Calculated properties

We ran HSE06 on Pt2AuAl (P4/mmm) and found that its calculated band-gap energy is 0.00 eV.